Computed values

orthorhombic NbScSi₂ in Pmn2₁, (010) surface plane, t_film = 13.9 Å by GGA-PBE => electron affinity 2.17 eV
orthorhombic ordered Si₀.₅Ge₀.₅ in Pmma, Ta at the Si position, substituted fraction x = 1/16 by RPBE => net spin moment of the cell 0.954 μB, largest spin moment on one atom 0.518 μB
rhombohedral As₂BeGe in R3m by SevenNet-l3i5 (machine-learned potential) (remark: without LO-TO splitting) => highest zone-center phonon frequency 517 cm⁻¹
monoclinic AlGa₂Li₃O₆ in C2/m by GGA-PBEsol => density 4.560 g/cm³, mean distance to the nearest neighbour 1.985 Å, lattice constant a 4.989 Å, lattice constant b 8.640 Å, lattice constant c 5.068 Å, β of the conventional cell 109.2 °